Simulation summary

compound & symmetry & system & functional & site-projected magnetic moment at the solute, μ$_{solute}$ [μ_B] & change in total magnetic moment due to the defect [μ_B] \\
\hline
Co & Fm-3m & In on Co's site & RPBE & -0.1 & -3.2 \\
α-W & - & substitutional Fe (Fe$_{W}$) & PBEsol & 2.2 & 2.8 \\
cubic Ni & Fm$\bar{3}$m, cubic & Al–vacancy defect pair (Al$_{Ni}$–V$_{Ni}$), in the lowest-lying minimum on its diffusion path & PBEsol & -0.1 & -2.9 \\
α-Ti & P6$_3$/mmc, hexagonal & substitutional Cr (Cr$_{Ti}$) & RPBE & 2.8 & 3.0 \\
cubic Mo & Im$\bar{3}$m, cubic & substitutional Cr (Cr$_{Mo}$) & r2SCAN & 1.1 & 0.6 \\